Simulation summary

Crystal, Space group, Method, Cohesive energy per atom [eV atom⁻¹], Density of states at the Fermi level [per eV per atom]
S1 Zr1, "P4/nmm, No. 129", DFT-r2SCAN, 5.98, 0.669